First-principles data

We ran HSE06-D3(BJ)//r²SCAN+rVV10 on a neutral N atom on Si's site in Cl-covered Si(110) (1.25 nm² cell) (remark: r2SCAN+rVV10 missed its lab check; includes a rearrangement of the surface; includes the strain of a crowded layer) and found that its segregation energy from the sixth atomic layer to the third atomic layer (negative if favourable) is -0.09 eV and its segregation energy from the sixth atomic layer to the fourth atomic layer (negative if favourable) is 0.00 eV.
We ran RPBE//rev-vdW-DF2 on the reaction Hf(MeCp)* → Hf(cyclo[C(CH2)CHCHCHCH])* + H* on Hf/N-terminated HfN(100) (remark: the barrier may be too low, as DFT didn't follow the whole path) and found that its activation barrier from the adsorbed reactant is 0.98 eV.
We ran hybrid DFT (HSE06) on substitutional Co on the Zn site in TeZn (lowest-energy configuration for each charge state) (remark: not checked against measurements) and found that its isotropic principal value of the elastic dipole (positive if it expands the crystal) (charge 0) is -0.4 eV.
We ran r²SCAN+rVV10 on the reaction N2H4(g) → N2H3* + H* (dissociative adsorption; N2H3 goes to the Al atom and H to the N atom) at two bonded surface atoms (bare Al and bare N) on pristine AlN(112̄0) (A_cell = 1.07 nm²) and found that its N-Al distance at the transition state (a bond that the reaction forms) is 2.07 Å, its H-N distance at the transition state (a bond that the reaction forms) is 1.41 Å, its N-H distance at the transition state (a bond that the reaction breaks) is 1.22 Å and its lower bound on the transition state's imaginary frequency is 1209 cm-1.
We ran HSE06 at r²SCAN's lattice on the S–Si complex (S_As–Si_Ga) in AsGa (C3v-symmetric defect, net charge 0) and found that its mean distance from S to 3 Ga neighbours (for the defect's S, 64-site cell, one k-point) is 2.346 Å and its mean distance from Si to 3 As neighbours (for the defect's Si, 64-site cell, one k-point) is 2.436 Å.
We ran DFT (PBEsol) on the Ru_Si substitutional defect at the (112) symmetric [11̄0]-tilt grain boundary in C11b WSi₂ (areal solute density 1/0.82 nm⁻²) (remark: not checked against measurements) and found that its Rice-Wang change in the work of separation per solute atom (negative if embrittling) (solute at its most stable site on either fracture surface) is 0.02 eV.
When substitutional Mg on the Si site paired with substitutional vanadium on the Si site in 4H-CSi (space group #186) (4H polytype, charge state -2, S = 1/2, both on quasi-cubic Si sites, approximately C1 symmetry) is calculated with hybrid DFT (HSE06), the net spin on all the C atoms is -0.09 electrons, the net spin on all the Mg atoms is 0.00 electrons, the net spin on all the Si atoms is 0.06 electrons and the net spin on all the V atoms is 1.04 electrons.
When the reaction cyclo[CH(CH3)CH2CH2CH2CH2]* → cyclo[C(CH3)CH2CH2CH2CH2]* + H* on Si-terminated HfSi(210) (axes b < c < a) is calculated with optB88-vdW//rev-vdW-DF2 (remark: not checked against measurements), the reaction energy (each species adsorbed separately) is 0.59 eV.
We ran binary-encounter-Bethe (BEB) theory on G0W0 levels//ωB97X-D3(BJ) on gaseous Ga(CH2Ph)Cl2 (name: (benzyl)dichlorogallium) (remark: not checked against measurements) and found that its total electron-impact ionization cross section at 10 eV is 0.266 Å², its total electron-impact ionization cross section at 12 eV is 1.09 Å², its total electron-impact ionization cross section at 15 eV is 4.14 Å², its total electron-impact ionization cross section at 20 eV is 10.0 Å², its total electron-impact ionization cross section at 30 eV is 18.2 Å² and its total electron-impact ionization cross section at 50 eV is 24.6 Å².
When randomly distributed substitutional S on Si sites in orthorhombic Si₂Ti (space group #70) (defect-to-lattice-site ratio 2.9:100, corresponding to 4% of the silicon positions) is calculated with r²SCAN on PBEsol geometries, the rough share of the projected density of states at the Fermi level (on Ti) is 82 %, the rough share of the projected density of states at the Fermi level (on Si) is 17 % and the rough share of the projected density of states at the Fermi level (on S) is 1 %.
When an O atom (bonded to 4 Zn; 3.08 Å from the defect) at interstitial H (charge +1; as a hydroxyl; nearest metals Zn at 2.2 Å, Zn at 2.3 Å, Zn at 2.5 Å, Zn at 2.8 Å and Zn at 2.9 Å) in amorphous indium-zinc oxide (1:5 In:Zn) is calculated with DFT (r2SCAN) (remark: such values missed their lab check; a learned potential made the glass), the quadrupole coupling C_Q of ¹⁷O is 1.30 MHz and the field-gradient asymmetry η is 0.86.
When the La–Lu complex (La_Hf–Lu_Hf) in monoclinic HfO₂ (charge -1, spin 1/2, about C1 symmetry, nucleus: Lu with 7 O at 2.13 to 2.47 Å, part of the defect, 2.14 Å from the atom with the most spin) is calculated with PBEsol on HSE06 geometries (remark: this charge is never the stable one; the isotropic part lacks core polarization), the isotropic ¹⁷⁵Lu hyperfine coupling a is -31.0 MHz and the axial ¹⁷⁵Lu hyperfine coupling b (A∥ = a + 2b) is 5.39 MHz.
We ran DFT (r2SCAN) on substitutional F on the O site in hexagonal La₂O₃ (space group #164) (6-fold La-coordinated O site, mean distance 2.73 Å, total magnetic moment 0 μB for q = +1 and 1 μB for q = 0) (remark: the host also self-traps holes; such energies were too low in their lab check) and found that its vertical emission energy if radiative (hole capture at charge 0) is 3.36 eV.
When the Be–vacancy complex (Be_Ga–V_N) in GaN (charge +1, spin 1/2, about C3v symmetry, nucleus: N with 4 Ga at 1.90 to 1.98 Å, 1.9 Å from the atom with the most spin, mean of 6 alike) is calculated with r²SCAN on HSE06 geometries (remark: this charge is never the stable one; in a test radical the isotropic part was over 25% off the all-electron value), the isotropic ¹⁴N hyperfine coupling a is 5.12 MHz and the axial ¹⁴N hyperfine coupling b (A∥ = a + 2b) is 1.39 MHz.
We ran PBEsol on HSE06 geometries on the S–vacancy pair (S_Ge–V_Ge) in Ge (at the measured lattice, charge +1, spin 1/2, about Cs symmetry, nucleus: Ge with 4 Ge at 2.45 to 2.46 Å, 4.16 Å from the atom with the most spin) (remark: probably depends on the cell's size; sensitive to the k-mesh) and found that its net spin on the atom (in its Voronoi cell) is 0.028 electrons.
We ran ωB97M-V/C-PCM//B3LYP-D4 on the aqueous oxidation of the Si-Si bond of Si(OH)3-SiH2BH3⁻ (a cluster model of boron-doped silicon) by peracetic acid (+3 explicit H2O, 1 M etchant, 1-step oxidation, alternative to the lowest route found) (remark: this method missed its lab check) and found that its Gibbs energy barrier at 25 °C (largest rise from the reactants or any minimum reached first) is 102.4 kJ/mol.